Simulation summary

We ran transition-state theory on r2SCAN+rVV10 on the reaction O-H* + Hf(NMe2)4 → O-Hf(NMe2)3* + HNMe2 (Hf(NMe2)4 = tetrakis(dimethylamido)hafnium) at a full inhibitor layer of acetic acid (bound by AcOH + OH* → C2H3O2* + H2O; 3.4 per nm²) on a-WO3 surface (4.1 OH nm⁻²) representing the native oxide of tungsten (cell footprint 1.46 nm², gas pressure set to 10 Pa) (remark: not checked against measurements; from a constrained structure, not a true saddle; may be too low, as electrons probably enter the slab's coarsely sampled conduction band; one patch of a glass that a learned potential made; the true top may be higher; with estimated vibrations) and found that its log10 of the net turnover frequency in s⁻¹ at 150 °C, neglecting competing reactions is 2.8, its log10 of the net turnover frequency in s⁻¹ at 250 °C, neglecting competing reactions is 1.2 and its log10 of the net turnover frequency in s⁻¹ at 350 °C, neglecting competing reactions is 0.2.
When the reaction TiBr4 → TiBr3* + Br* (opening one of the surface's Si-Si bonds) on H-passivated Si(100)-2×1 with each dimer atom bonded to one H (cell footprint 1.18 nm², gas pressure set to 10 Pa) is calculated with transition-state theory on rev-vdW-DF2//r2SCAN+rVV10 (remark: this method missed its lab check on sticking probabilities; the product can fall back, so it assumes a further step that takes 1 s; with estimated vibrations), the log10 of the net turnover frequency in s⁻¹ at 150 °C, neglecting competing reactions is -20.0, the log10 of the net turnover frequency in s⁻¹ at 250 °C, neglecting competing reactions is -18.8, the log10 of the net turnover frequency in s⁻¹ at 350 °C, neglecting competing reactions is -18.0 and the log10 of the net turnover frequency in s⁻¹ at 450 °C, neglecting competing reactions is -17.4.
We ran transition-state theory on rev-vdW-DF2//r2SCAN+rVV10 on the reaction O-[C5H13O2Si]* + HfCl4 → O-HfCl3* + [C5H13O2Si]Cl* at a full inhibitor layer of trimethoxy(propyl)silane (bound by Si(nPr)(OMe)3 + H* → SiC5H13O2* + CH4O; 2.0 per nm²) on amorphous TiO2 with 4.1 OH per nm² (1.46 nm² cell, gas at 10 Pa) (remark: not checked against measurements; from a constrained structure, not a true saddle; one patch of a glass that a learned potential made; the product can fall back, so it assumes a further step that takes 1 s; the top may be a constrained point on the way into the layer; with estimated vibrations) and found that its log10 of the net turnover frequency in s⁻¹ at 150 °C, neglecting competing reactions is -9.7, its log10 of the net turnover frequency in s⁻¹ at 250 °C, neglecting competing reactions is -10.6 and its log10 of the net turnover frequency in s⁻¹ at 350 °C, neglecting competing reactions is -11.2.
When the reaction Hf(NEtMe)4 → Hf(NEtMe)3* + NEtMe* (Hf(NEtMe)4 = tetrakis(ethylmethylamido)hafnium) at a full inhibitor layer of pyridine (bound by pyridine → pyridine*; 2.5 per nm²) on bare Ru(0001) (1.57 nm² cell, gas at 10 Pa) is calculated with transition-state theory on rev-vdW-DF2//r2SCAN+rVV10 (remark: not checked against measurements; an unconfirmed saddle; the inhibitors move aside, over an unknown barrier; the product can fall back, so it assumes a further step that takes 1 s; with estimated vibrations), the log10 of the net turnover frequency in s⁻¹ at 150 °C, neglecting competing reactions is -12.7, the log10 of the net turnover frequency in s⁻¹ at 250 °C, neglecting competing reactions is -13.6 and the log10 of the net turnover frequency in s⁻¹ at 350 °C, neglecting competing reactions is -14.7.
We ran transition-state theory on optB88-vdW//r2SCAN+rVV10 on the reaction O-H* + RuO4 → O-RuO3(OH)* at a full inhibitor layer of 1,3-dimethylimidazol-2-ylidene (bound by IMe + H* → C5H9N2*; 0.7 per nm²) on OH-terminated amorphous SiO2 (4.1 OH nm⁻²) (cell footprint 1.45 nm², gas pressure set to 10 Pa) (remark: not checked against measurements; one patch of a glass that a learned potential made; the product can fall back, so it assumes a further step that takes 1 s; the slab has a lower form; with estimated vibrations) and found that its log10 of the net turnover frequency in s⁻¹ at 150 °C, neglecting competing reactions is -17.9, its log10 of the net turnover frequency in s⁻¹ at 250 °C, neglecting competing reactions is -16.8 and its log10 of the net turnover frequency in s⁻¹ at 350 °C, neglecting competing reactions is -16.0.
When the reaction MoCl5 → MoCl4* + Cl* at a full inhibitor layer of trimethoxy(phenyl)silane (bound by SiPh(OMe)3 → SiC9H13O3* + ½ H2; 1.3 per nm²), less one molecule per cell, on Mo(110) (clean surface) (cell footprint 1.54 nm², gas pressure set to 10 Pa) is calculated with transition-state theory on optB88-vdW//r2SCAN+rVV10 (remark: not checked against measurements; an upper limit; other bonds change too; the adsorbed precursor is ionized, so this holds only at about one per cell; with estimated vibrations), the log10 of the net turnover frequency in s⁻¹ at 250 °C, neglecting competing reactions is 4.1, the log10 of the net turnover frequency in s⁻¹ at 400 °C, neglecting competing reactions is 4.1 and the log10 of the net turnover frequency in s⁻¹ at 550 °C, neglecting competing reactions is 4.0.
We ran transition-state theory on rev-vdW-DF2//r2SCAN+rVV10 on the reaction Hf(NMe2)4 → C8H23HfN4* + H* (by C-H scission, on the surface's metal atoms; Hf(NMe2)4 = tetrakis(dimethylamido)hafnium) at a full inhibitor layer of aniline (bound by aniline → C6H6N* + ½ H2; 4.5 per nm²) on bare TiN(100) (1.78 nm² cell, gas at 10 Pa) (remark: not checked against measurements; from a constrained structure, not a true saddle; its electronic state is in doubt; the final products' energy is unknown; with estimated vibrations) and found that its log10 of the net turnover frequency in s⁻¹ at 150 °C, neglecting competing reactions is -42.5, its log10 of the net turnover frequency in s⁻¹ at 250 °C, neglecting competing reactions is -35.8 and its log10 of the net turnover frequency in s⁻¹ at 350 °C, neglecting competing reactions is -31.3.
When the reaction O-H* + Hf(MeCp)2Me2 → O-Hf(MeCp)Me2* + MeCpH (Hf(MeCp)2Me2 = dimethylbis(methylcyclopentadienyl)hafnium) on OH/NH-covered β-Si3N4(0001), with 6.0 OH nm⁻² and 6.0 NH nm⁻² (cell footprint 1.50 nm², gas pressure set to 10 Pa) is calculated with transition-state theory on HSE06-D3(BJ)//r2SCAN+rVV10 (remark: r2SCAN+rVV10 missed its lab check on sticking probabilities; a lower path may exist; the slab has a lower form; with estimated vibrations), the log10 of the net turnover frequency in s⁻¹ at 150 °C, neglecting competing reactions is -13.3, the log10 of the net turnover frequency in s⁻¹ at 250 °C, neglecting competing reactions is -11.1, the log10 of the net turnover frequency in s⁻¹ at 350 °C, neglecting competing reactions is -9.6 and the log10 of the net turnover frequency in s⁻¹ at 450 °C, neglecting competing reactions is -8.5.
When the reaction [C2F3O2]* + Ru(tmm)(CO)3 → [C2F3O2]Ru(tmm)(CO)2* + CO (Ru(tmm)(CO)3 = tricarbonyl(trimethylenemethane)ruthenium) at a full inhibitor layer of CF3COOH (bound by CF3COOH → C2O2F3* + ½ H2; 6.1 per nm²) on Cu(111) (clean surface) (cell footprint 1.48 nm², gas pressure set to 10 Pa) is calculated with transition-state theory on optB88-vdW//r2SCAN+rVV10 (remark: not checked against measurements; a higher saddle may lie on the way; a spectator ligand has slipped on or left its metal; with estimated vibrations), the log10 of the net turnover frequency in s⁻¹ at 150 °C, neglecting competing reactions is -25.1, the log10 of the net turnover frequency in s⁻¹ at 250 °C, neglecting competing reactions is -20.4 and the log10 of the net turnover frequency in s⁻¹ at 350 °C, neglecting competing reactions is -17.2.
We ran transition-state theory on optB88-vdW//r2SCAN+rVV10 on the reaction Mo(CO)6 → Mo(CO)5* + CO at a full inhibitor layer of (dimethylamino)trimethylsilane (bound by SiMe3(NMe2) + H* → SiC3H9* + C2H7N; 2.7 per nm²) on OH-terminated amorphous Al2O3 (7.2 OH nm⁻²) (cell footprint 1.11 nm², gas pressure set to 10 Pa) (remark: not checked against measurements; from a constrained structure, not a true saddle; one patch of a glass that a learned potential made; the separated products may be too high; the slab has a lower form; with estimated vibrations) and found that its log10 of the net turnover frequency in s⁻¹ at 150 °C, neglecting competing reactions is -17.5, its log10 of the net turnover frequency in s⁻¹ at 250 °C, neglecting competing reactions is -14.2 and its log10 of the net turnover frequency in s⁻¹ at 350 °C, neglecting competing reactions is -11.9.
We ran transition-state theory on rev-vdW-DF2//r2SCAN+rVV10 on the reaction [C2H5O]* + HfCp(NMe2)3 → NMe2* + [C2H5O]Hf(C5H5)(NMe2)2 (HfCp(NMe2)3 = (cyclopentadienyl)tris(dimethylamido)hafnium) at a full inhibitor layer of ethanol (bound by EtOH → C2H5O* + ½ H2; 6.7 per nm²), less one molecule per cell, on bare W(110) (1.48 nm² cell, gas at 10 Pa) (remark: not checked against measurements; a structure isn't fully relaxed; from a constrained structure, not a true saddle; its electronic state is in doubt; the final products' energy is unknown; the reference layer relaxed to a lower form; with estimated vibrations) and found that its log10 of the net turnover frequency in s⁻¹ at 150 °C, neglecting competing reactions is -48.4, its log10 of the net turnover frequency in s⁻¹ at 250 °C, neglecting competing reactions is -40.5 and its log10 of the net turnover frequency in s⁻¹ at 350 °C, neglecting competing reactions is -35.1.
We ran transition-state theory on optB88-vdW//r2SCAN+rVV10 on the reaction O-[C6H11]* + Ru(EtCp)2 → O-Ru(EtCp)* + [C6H11]EtCp (Ru(EtCp)2 = bis(ethylcyclopentadienyl)ruthenium) at a full inhibitor layer of 3-hexyne (bound by hexyne + H* → C6H11*; 2.5 per nm²), less one molecule per cell, on OH-terminated amorphous HfO2 (6.7 OH nm⁻²) (cell footprint 1.19 nm², gas pressure set to 10 Pa) (remark: not checked against measurements; crowded by its periodic images; one patch of a glass that a learned potential made; with estimated vibrations) and found that its log10 of the net turnover frequency in s⁻¹ at 150 °C, neglecting competing reactions is -26.9, its log10 of the net turnover frequency in s⁻¹ at 250 °C, neglecting competing reactions is -21.8 and its log10 of the net turnover frequency in s⁻¹ at 350 °C, neglecting competing reactions is -18.6.
When the reaction OH* + aniline → NHPh* + H2O on hydroxylated monoclinic ZrO2(-111) with 4.5 bridging OH nm⁻² (cell footprint 1.33 nm², gas pressure set to 10 Pa) is calculated with transition-state theory on r2SCAN+rVV10 (remark: this method missed its lab check on sticking probabilities; includes a rearrangement of the surface), the log10 of the net turnover frequency in s⁻¹ at 150 °C, neglecting competing reactions is -1.8, the log10 of the net turnover frequency in s⁻¹ at 250 °C, neglecting competing reactions is 1.6, the log10 of the net turnover frequency in s⁻¹ at 350 °C, neglecting competing reactions is 2.7 and the log10 of the net turnover frequency in s⁻¹ at 450 °C, neglecting competing reactions is 2.8.